compound  space group  case  method  result
CsSr2AsCl2  P-6m2  +2.25% shear strain between [0001] and [1-100]  PW91  strain energy E_s 0.460 meV atom⁻¹; tangential stress 0.186 GPa
rhombohedral Co4GeSi3  R3  +0.5% biaxial strain in the (0001) plane  DFT-r2SCAN  strain energy E_s 0.688 meV atom⁻¹; direction-averaged in-plane stress σ_ip (positive for tension) 2.080 GPa